DFT results

compound  space group  case  method  remark  result  experimental value
Nb3WMo2  Cmmm  neutral Nb-on-Mo antisite, 24-atom cell  r2SCAN  -  mean outward shift of the defect site's first shell of neighbours 0.027 Å; largest shift of a host atom 0.029 Å  -
hexagonal close-packed Sn(11-20) surface  -  thickness t = 6.7 Å  vdW-DF2  doubtful: it includes the strain energy of another functional's geometry  surface energy 0.19 J/m²  Sn (I41/amd): mean surface energy 0.685 J/m² (solid-vapour, at the melting point)
NaBaHgBi  No. 216  neutral sodium on the barium site (Na_{Ba}), 32-atom simulation cell, with respect to the elemental phases  MACE-MPA-0 (machine-learned potential)  -  formation energy 1.20 eV  -
PtPd2Al  I4/mcm  (101) surface, 6.7 Å film  r2SCAN+SOC  doubtful: it includes the strain energy of another functional's geometry  surface energy 1.64 J/m²  -
chalcopyrite MgSiP2  -  niobium atom occupying a silicon lattice site (Nb_{Si}), 1 out of 10  r2SCAN  -  lattice constant a 5.706 Å; lattice constant c 10.38 Å; mean distance from the doped site to its 4 nearest neighbours 2.401 Å; change in volume per atom 1.642 %  -
La2GaTe(11-20) surface  No. 166  thickness t = 8.6 Å  PBEsol  -  work function 2.63 eV  -
Ga3Al2As4Sb  No. 8  -  PET-OMAD-S (machine-learned potential)  -  bulk modulus 61 GPa  -
KCdBiCl6(11-20) surface  No. 149  thickness t = 6.9 Å  HSE12s  -  computed band gap 4.86 eV  -
Y2ZnSn  P-1  -  r2SCAN  -  lattice constant a 4.223 Å; lattice constant b 6.000 Å; lattice constant c 8.604 Å  -
rock-salt InAs(110) surface  -  thickness t = 16.0 Å  PET-MAD-S 1.6 (machine-learned potential)  -  surface energy 0.60 J/m²  InAs (F-43m): surface energy 0.43 J/m² (single crystal, (110) face, indentation)
PbO2  Pnma  (001) surface, 11.3 Å film  AM05  doubtful: it includes the strain energy of another functional's geometry  surface energy 1.20 J/m²  -
Ti5Ge(010) surface  No. 65  thickness t = 19.1 Å  WC  doubtful: it includes the strain energy of another functional's geometry  surface energy 2.11 J/m²  -
SrBe2PAs(100) surface  No. 107  thickness t = 5.6 Å  HSE03  doubtful: the cells may differ in a second way, such as a distortion that only some of them made, so their differences needn't come from the stated change  ionization potential 3.99 eV  -
InAlS2  Pnma  Pb substituting for In, 12.5% Pb  HSE06  -  computed widest gap near the Fermi level 0.859 eV; computed gap between filled and empty levels 0.000 eV  -
CsKO  No. 12  neutral potassium self-interstitial (K_{i}), 36-atom simulation cell, with respect to the elemental phases  HSE06  doubtful: it includes the strain energy of another functional's geometry  formation energy 0.64 eV  -
Ta2BP  No. 194  neutral phosphorus vacancy (V_{P}), 32-atom supercell  r2SCAN-L  -  density of states within about 0.4 eV of the Fermi level 0.281 states/eV per atom  -
Si3Ge2Sn  No. 8  magnesium atom occupying a tin lattice site (Mg_{Sn}) (next to 4 Ge), 1 out of 6  HSE06  -  computed gap between filled and empty levels 0.000 eV  -
Ta2Al  No. 141  tungsten atom occupying a tantalum lattice site (W_{Ta}) (next to 6 Al and 6 Ta), 1 out of 16  r2SCAN  -  density of states within about 0.4 eV of the Fermi level 0.485 states/eV per atom  -
1T'-TaTe2  -  hafnium atom occupying a tantalum lattice site (Hf_{Ta}) (site 1 of 2), 1 out of 9  MACE-MPA-0 (machine-learned potential)  doubtful: it includes the strain energy of another functional's geometry  substitution energy -1.01 eV  -
pyrite-type PdN2  -  -  MACE-MPA-0 (machine-learned potential)  -  volume 10.8 Å³ per atom  -
WMoS3Se  No. 164  arsenic atom occupying a selenium lattice site (As_{Se}), 1 out of 6  SCAN+rVV10  doubtful  net spin moment of the cell 0.355 μB; largest spin moment on one atom 0.072 μB  -
InAgGa2S4  No. 87  -  PBEsol  -  reflectance at 589 nm 30.76 %; refractive index at 193 nm 1.909  -
MgZr4Zn(110) surface  No. 123  thickness t = 4.4 Å  PBEsol  -  mean distance to the nearest neighbour 2.873 Å; distance between the film's outermost nuclei 2.079 Å; shortest distance between two atoms 2.785 Å  -
HgGa4Sb4Te(11-20) surface  No. 160  thickness t = 8.7 Å  HSE06  -  mean distance to the nearest neighbour 2.650 Å; distance between the film's outermost nuclei 7.441 Å; shortest distance between two atoms 2.590 Å  -